In experiments on GeTe (R3m), the electronic permittivity is 35 (2e+20 carriers per cm³, p-type).
Task: estimate the HSE06, on the structure from r²SCAN+D4 result for GeTe [Cmc21].
Answer: high-frequency dielectric constant (HSE06) 16.48

Q: What does HSE06, on the structure from r²SCAN give for lithium metaborate (LiBO2) [P21]?
A: The high-frequency dielectric constant (HSE06) is 2.43.

Measurements on TiO2 (rutile, P42/mnm) find an electronic permittivity of 7.37 (weighted mean over directions).
Task: estimate the HSE06, on the structure from r²SCANh result for baddeleyite-type TiO2 [P21/c].
Answer: high-frequency dielectric constant (HSE06) 6.10

Task: estimate the HSE06, on the structure from r²SCAN+U result for FeAuO2 [R-3m].
Answer: high-frequency dielectric constant (HSE06) 8.60

Q: What does HSE06, on the structure from r²SCAN+rVV10 give for lead selenite (PbSeO3) [P21/m]?
A: The high-frequency dielectric constant (HSE06) is 4.22.

Q: What does HSE06, on the structure from r²SCAN give for GdAuO3 [Pbcm]?
A: The high-frequency dielectric constant (HSE06) is 4.94.

Task: estimate the HSE06, on the structure from r²SCAN+rVV10 result for Sn4O3F2 [R3].
Answer: high-frequency dielectric constant (HSE06) 5.60

Task: estimate the HSE06, on the structure from r²SCAN+rVV10 result for lead(IV) sulfide (PbS2) [Pa-3].
Answer: high-frequency dielectric constant (HSE06) 7.92